Computed values

Task: estimate the r2SCAN on HSE06 geometries result for a defect pair of interstitial Cu and a Ca substitutional on Hf in monoclinic hafnium(IV) oxide (charge 0, spin 1/2, about C1 symmetry, nucleus: Cu with 4 O at 1.90 to 1.94 Å, 1 Ca at 2.52 Å and 1 Hf at 2.58 Å, part of the defect and with the most spin) (remark: transition-metal guests' couplings missed their lab check; the orbital term is left out, and may be large).
Answer: anisotropic part (A∥ − A_iso)/2 of the ⁶³Cu hyperfine interaction -230 MHz